Simulation summary

* Sm-Ru compound SmRu2 [R-3m, rhombohedral]: GGA-PBE mass density 10.61 g/cc, energy relative to competing phases 6 meV atom⁻¹, total density of states (TDOS) at EF 1.08 per eV per atom
* Cs2BeP2 [Cmc21]: r²SCAN mass density 3.86 g/cc, energy relative to competing phases 53 meV atom⁻¹, cohesive energy Ec 2.92 eV/atom
* scandium palladium boride Sc2Pd6B [P4/mmm, tetragonal]: r²SCAN mass density 9.03 g/cc, energy relative to competing phases 50 meV atom⁻¹, cohesive energy Ec 5.07 eV/atom, total density of states (TDOS) at EF 0.46 per eV per atom
* Mn5Sb2O12 [R-3, rhombohedral]: r²SCAN mass density 5.65 g/cc, energy relative to competing phases 33 meV atom⁻¹, cohesive energy Ec 4.78 eV/atom
* AlN2Cl3 [P6_3mc, hexagonal]: r²SCAN+D4 mass density 1.77 g/cc, energy relative to competing phases 88 meV atom⁻¹
* Yb-Pt compound Yb5Pt2 [C2/c, monoclinic]: r²SCAN mass density 11.14 g/cc, energy relative to competing phases -15 meV atom⁻¹, cohesive energy Ec 3.96 eV/atom, total density of states (TDOS) at EF 0.87 per eV per atom
* PdBe2 [Pnma]: r²SCAN mass density 6.80 g/cc, energy relative to competing phases 103 meV atom⁻¹, cohesive energy Ec 4.24 eV/atom, total density of states (TDOS) at EF 0.21 per eV per atom
* Li2NiH6 [P-3m1]: r²SCAN mass density 1.59 g/cc, energy relative to competing phases 52 meV atom⁻¹, cohesive energy Ec 2.64 eV/atom
* uranium nickel germanide UNiGe [Pnma, orthorhombic]: r²SCAN mass density 11.41 g/cc, energy relative to competing phases -61 meV atom⁻¹, cohesive energy Ec 5.18 eV/atom, total density of states (TDOS) at EF 0.77 per eV per atom
* HfNi3Au2 [Pmn21]: r²SCAN mass density 14.62 g/cc, energy relative to competing phases -17 meV atom⁻¹, cohesive energy Ec 4.89 eV/atom, total density of states (TDOS) at EF 0.52 per eV per atom
* scandium cobalt carbide ScCo3C2 [P6/mmm, hexagonal]: r²SCAN mass density 7.14 g/cc, energy relative to competing phases 170 meV atom⁻¹, cohesive energy Ec 5.64 eV/atom, total density of states (TDOS) at EF 0.25 per eV per atom
* TlSbP2Se6 [P-31c, trigonal]: r²SCAN+rVV10 mass density 5.11 g/cc, energy relative to competing phases 48 meV atom⁻¹, cohesive energy Ec 3.06 eV/atom
* Sc3TiB4O12 [R32, rhombohedral]: GGA-PBE mass density 3.38 g/cc, energy relative to competing phases 100 meV atom⁻¹, cohesive energy Ec 6.83 eV/atom
* Mg2P2O7·2H2O [C2, monoclinic]: r²SCAN mass density 2.77 g/cc, energy relative to competing phases 50 meV atom⁻¹, cohesive energy Ec 4.78 eV/atom
* rubidium gold sulfide RbAu3S2 [P6_3/mmc, hexagonal]: r²SCAN+rVV10 mass density 6.39 g/cc, energy relative to competing phases 95 meV atom⁻¹, cohesive energy Ec 3.44 eV/atom
* rubidium copper manganese selenide RbCuMnSe2 [I-4m2, tetragonal]: r²SCAN mass density 5.00 g/cc, energy relative to competing phases -17 meV atom⁻¹, cohesive energy Ec 3.55 eV/atom